Compound; Case; Method; Remark; Result
V_O carrying 2 extra H atoms near the amorphous Al2O3/single-layer WSe2 interface; 1.7 Å into the amorphous Al2O3 from interface 1; HISS; "one site in one model; one charge is only metastable; the passivant doesn't stay bonded at the defect; a nearby site is lower; a lower state of another sort isn't counted; includes a wider rearrangement of the stack; an unsure charge correction; the same calculation in HSE06 missed its lab check"; E(+4/+2) − E_v, 1L-WSe2 -0.16 eV
hydrogen interstitial (H_i) in the vicinity of the monolayer WSe2/a-HfO2 interface; 4.0 Å into the amorphous HfO2 from interface 1, bonded to 1 O at charge +1, bonded to 2 Hf at charge -1; r2SCAN+rVV10; "one site in one model; the same calculation in HSE06 missed its lab check"; E(+1/-1) − E_v, 1L-WSe2 0.84 eV